{"formula": "CuLa3Ru", "sg": "P-1", "case": "99Ru Mössbauer spectroscopy", "xc": "DFT (r2SCAN)", "isomer shift (IS) at the Ru site relative to Ru metal [mm/s]": 0.01, "Ru quadrupole interaction eQV_zz [mm/s]": -1.02, "V_zz(Ru) [×10²¹ V/m²]": -13.2, "Ru quadrupolar asymmetry parameter η_Q": 0.92}
{"formula": "AsRuTi", "sg": "Pnma", "case": "99Ru Mössbauer spectroscopy", "xc": "DFT (r2SCAN)", "isomer shift (IS) at the Ru site relative to Ru metal [mm/s]": -0.44, "Ru quadrupole interaction eQV_zz [mm/s]": 0.24, "V_zz(Ru) [×10²¹ V/m²]": 3.14, "Ru quadrupolar asymmetry parameter η_Q": 0.25}
{"formula": "FeRuSi2Y", "sg": "I-4m2", "case": "99Ru Mössbauer spectroscopy", "xc": "DFT (r2SCAN)", "isomer shift (IS) at the Ru site relative to Ru metal [mm/s]": -0.25, "Ru quadrupole interaction eQV_zz [mm/s]": 0.06, "V_zz(Ru) [×10²¹ V/m²]": 0.77, "Ru quadrupolar asymmetry parameter η_Q": 0.72}
{"formula": "Ba4MnO8Ru", "sg": "Cmmm", "case": "99Ru Mössbauer spectroscopy", "xc": "DFT (r2SCAN)", "isomer shift (IS) at the Ru site relative to Ru metal [mm/s]": 0.00, "Ru quadrupole interaction eQV_zz [mm/s]": -0.08, "V_zz(Ru) [×10²¹ V/m²]": -1.01, "Ru quadrupolar asymmetry parameter η_Q": 0.09}
{"formula": "Gd2PtRu", "sg": "P4/mmm", "case": "99Ru Mössbauer spectroscopy", "xc": "DFT (r2SCAN)", "isomer shift (IS) at the Ru site relative to Ru metal [mm/s]": -0.15, "Ru quadrupole interaction eQV_zz [mm/s]": 0.24, "V_zz(Ru) [×10²¹ V/m²]": 3.15, "Ru quadrupolar asymmetry parameter η_Q": 0.00}
{"formula": "SrRuIrAs2", "sg": "I-4m2", "case": "99Ru Mössbauer spectrum", "xc": "DFT (r2SCAN)", "isomer shift (IS) at the Ru site relative to Ru metal [mm/s]": -0.59, "Ru quadrupole interaction eQV_zz [mm/s]": 0.05, "V_zz(Ru) [×10²¹ V/m²]": 0.67, "Ru quadrupolar asymmetry parameter η_Q": 0.00}
{"formula": "Al3RuY2", "sg": "P6_3/mmc", "case": "99Ru Mössbauer spectroscopy", "xc": "DFT (r2SCAN)", "isomer shift (IS) at the Ru site relative to Ru metal [mm/s]": -0.27, "Ru quadrupole interaction eQV_zz [mm/s]": 0.09, "V_zz(Ru) [×10²¹ V/m²]": 1.20, "Ru quadrupolar asymmetry parameter η_Q": 0.00}
{"formula": "Sc3Ru2RhSn3", "sg": "P-62m", "case": "99Ru Mössbauer spectrum", "xc": "DFT (r2SCAN)", "isomer shift (IS) at the Ru site relative to Ru metal [mm/s]": -0.28, "Ru quadrupole interaction eQV_zz [mm/s]": 0.76, "V_zz(Ru) [×10²¹ V/m²]": 9.76, "Ru quadrupolar asymmetry parameter η_Q": 0.00}
{"formula": "Ba2RuNbO6", "sg": "Fm-3m", "case": "99Ru Mössbauer spectrum", "xc": "DFT (r2SCAN)", "isomer shift (IS) at the Ru site relative to Ru metal [mm/s]": -0.57, "Ru quadrupole interaction eQV_zz [mm/s]": 0.00}
{"formula": "FeRuWZn", "sg": "F-43m", "case": "99Ru Mössbauer spectroscopy", "xc": "DFT (r2SCAN)", "isomer shift (IS) at the Ru site relative to Ru metal [mm/s]": -0.08, "Ru quadrupole interaction eQV_zz [mm/s]": 0.05, "V_zz(Ru) [×10²¹ V/m²]": 0.64, "Ru quadrupolar asymmetry parameter η_Q": 0.00}
{"formula": "CoRuW", "sg": "Ima2", "case": "99Ru Mössbauer spectroscopy", "xc": "DFT (r2SCAN)", "isomer shift (IS) at the Ru site relative to Ru metal [mm/s]": -0.05, "Ru quadrupole interaction eQV_zz [mm/s]": 0.40, "V_zz(Ru) [×10²¹ V/m²]": 5.12, "Ru quadrupolar asymmetry parameter η_Q": 0.55}
{"formula": "LaRuSb3", "sg": "Pbcm", "case": "99Ru Mössbauer spectroscopy", "xc": "r2SCAN+rVV10", "isomer shift (IS) at the Ru site relative to Ru metal [mm/s]": -0.63, "Ru quadrupole interaction eQV_zz [mm/s]": 0.16, "V_zz(Ru) [×10²¹ V/m²]": 2.08, "Ru quadrupolar asymmetry parameter η_Q": 0.64}